| Crystal | Symmetry | Case | Theory | Remark | Result |
|---|---|---|---|---|---|
| Hf4Ti15MnNb4N24 | I4mm | - | HSE06 hybrid DFT | - | largest local magnetic moment (spin contribution) 4.102 μB |
| ordered W0.8Mo0.2 | I4/m | Pb_Mo, site fraction 1/5 | HSE06 hybrid DFT | - | near-Fermi-level density of states (DOS, window half-width ≈ 0.4 eV) 0.336 states/eV per atom |
| HfMoZr2Se8 | C2/m | - | PET-OMat-S (machine-learned potential) | doubtful: it includes the strain energy of another functional's geometry | E_form -1.07 eV per atom |
| Sc2Ga2Al | P4/mbm | neutral Al_Sc, 30 atoms/cell | DFT (PBEsol) | - | near-Fermi-level density of states (DOS, window half-width ≈ 0.4 eV) 0.486 states/eV per atom |
| Cd8SeTe7 | Pmm2 | - | WC | doubtful: it includes the strain energy of another functional's geometry | E_form -0.39 eV per atom |
| YGaI2Cl2 | P-1 | - | r2SCAN+rVV10 | - | volume 35.0 Å^3/atom |
| ordered In0.2Ga0.8Sb | Imm2 | - | GW (G₀W₀@r2SCAN) | - | median photon energy hν for optical transitions 3.803 eV |
| CdPb3S4 | Pm-3m | - | r2SCAN meta-GGA | - | near-Fermi-level density of states (DOS, window half-width ≈ 0.4 eV) 0.085 states/eV per atom |
| double perovskite Sr2LuNbO6 | - | - | r2SCAN+D3(BJ) | - | volume 13.6 Å^3/atom |
| β-Si3N4 | P63/m | Cr substituting for Si, 1 in 12 | BEEF-vdW | - | M_tot per cell 2 μB; largest local magnetic moment (spin contribution) 1.823 μB |
| Ga5Al2P4As3 | R3m | Ge_Al (next to 1 As and 3 P), site fraction 1/6 | r2SCAN meta-GGA | doubtful | M_tot per cell 0.250 μB; largest local magnetic moment (spin contribution) 0.040 μB |
| PuIn(110) surface | P4/mmm | thickness t = 8.8 Å | HSE06 hybrid DFT | - | near-Fermi-level density of states (DOS, window half-width ≈ 0.2 eV) 0.598 states/eV per atom; spin polarization P close to the Fermi level 25.72 %; largest local magnetic moment (spin contribution) 5.160 μB |
| Ge3Si7C2 | Cm | neutral Si vacancy (site 4 of 7), 36-atom cell, from the pure elements | r2SCAN+rVV10 | doubtful: it includes the strain energy of another functional's geometry | formation energy E_f 3.05 eV |
| FrCs2NbO4 | I-42m | - | vdW-DF-cx | doubtful | hole effective mass (harmonic mean over directions) 3.362 m0 |
| Rh8Al | I4/mmm | (110) surface, 17.0 Å film | DFT (PBEsol) | - | surface formation energy 2.62 J m⁻² |
| CoNi2Al4(0001) surface | R-3m | thickness t = 19.4 Å | DFT (PBEsol) | - | workfunction 4.26 eV |